Calculated properties

Calculations on K3Tl2O4 (C2/c, #15) with r²SCAN yield a daylight transmission at 10 nm thickness of 90 %, a spectral extent of optical hyperbolicity of 0.67 eV and an average interband dielectric loss factor ε″ over the 800–2500 nm band of 0.37. With r²SCAN+rVV10, we obtain for K3Sc2PaSe6 (C2/m, #12) a Sc spin moment magnitude (with SOC) of 0.17 μ_B and a Pa spin moment magnitude (with SOC) of 0.99 μ_B. Calculations on Rb2CaPbBi2 (Ibam, #72) with r²SCAN+rVV10 yield a formation energy per atom of -0.60 eV atom⁻¹. Calculations on Hf2CAs (R3m) with r²SCAN yield a mean atoms-in-molecules (AIM) basin volume for Hf of 12.8 Å3, a mean atoms-in-molecules (AIM) basin volume for C of 14.9 Å3 and a mean atoms-in-molecules (AIM) basin volume for As of 22.9 Å3. Calculations on selenospinel CuRh2Se4 with r²SCAN yield a mean net atomic charge of Cu from Bader analysis of 0.46 e, a mean net atomic charge of Rh from Bader analysis of 0.35 e and a mean net atomic charge of Se from Bader analysis of -0.29 e. Calculations on Ba2Mg5Zn4 (C2/m, #12) with r²SCAN yield a g(E_F) of 0.55 per eV per atom. Calculations on MgV4O10 (P-1, #2) with r²SCAN+U yield a bulk modulus K of 68 GPa. With r²SCAN+rVV10 shifted to the HSE06 gap, we obtain for K2InPuCl8 (P2/m, #10) a long-wavelength index of refraction of 1.64, a high-frequency dielectric constant ε_∞ of 2.67, a 589 nm refractive index of 1.65, a long-wavelength birefringence of 0.062, a birefringence at 589 nm of 0.067 and an Abbe value of 49. With r²SCAN, we obtain for Mg3Pd12Au (P4/mmm, #123) an absorptive part of the interband relative permittivity at 3 eV of 10 and an absorptive part of the interband relative permittivity at 5 eV of 4.7. With r²SCAN+U, we obtain for Sr2CdNpO6 (P2_1/c, #14) a largest sphere-integrated spin magnetic moment of 1.05 μ_B, a splitting between spin-up and spin-down bands averaged over the top 1 eV of filled states of 0.015 eV, a mean spin splitting ⟨ΔE_s⟩ of the empty bands (lowest 1 eV) of 0.007 eV and a min E(other magnetic orders) − min E(altermagnetic orders) of -0.1 meV per magnetic atom. With r²SCAN, we obtain for Sc3FePd2 (P4/mmm, #123) a mean atoms-in-molecules (AIM) basin volume for Sc of 11.1 Å3, a mean atoms-in-molecules (AIM) basin volume for Fe of 22.0 Å3 and a mean atoms-in-molecules (AIM) basin volume for Pd of 24.5 Å3. Calculations on BaMnO2Se (Cmcm, #63) with r²SCAN yield a mean atoms-in-molecules (AIM) basin volume for Ba of 26.0 Å3, a mean atoms-in-molecules (AIM) basin volume for Mn of 9.1 Å3, a mean atoms-in-molecules (AIM) basin volume for O of 15.5 Å3 and a mean atoms-in-molecules (AIM) basin volume for Se of 37.2 Å3. Calculations on Rb2CuCoF6 (Cmmm, #65) with r²SCAN+U yield a computed direct gap E_g^dir of 1.30 eV. With r²SCAN, we obtain for K4Sc3US8 (R-3m, #166) a per-atom electron population of the occupied S(3p) states of 4.9 and an E_F-referenced center of mass of the occupied S 3p partial DOS of -3.95 eV. Calculations on Nb5GaSi2 (I4/mcm, #140) with r²SCAN yield a principal component of the electric field gradient at the gallium site of 4.25 ×10²¹ V/m², a (V_xx − V_yy)/V_zz at the Ga site of 0.00, an absolute value of the nuclear quadrupole coupling constant of gallium of 17.6 MHz, a highest zero-field quadrupole resonance frequency of the Ga nuclei of 8.79 MHz, a principal component of the electric field gradient at the silicon site of 2.98 ×10²¹ V/m² and a (V_xx − V_yy)/V_zz at the Si site of 0.35. Calculations on Pt2TaGa (P4/mmm, #123) with r²SCAN yield an unscreened Drude ħω_p of 5.94 eV, a lowest plasmon energy of 14.94 eV, a localised surface plasmon Q factor (−ε_1/ε_2) for 633 nm light of 0.23, a total solar absorptance of an opaque surface of 38 %, a daylight transmission at 10 nm thickness of 29 % and a spectral extent of optical hyperbolicity of 0.00 eV.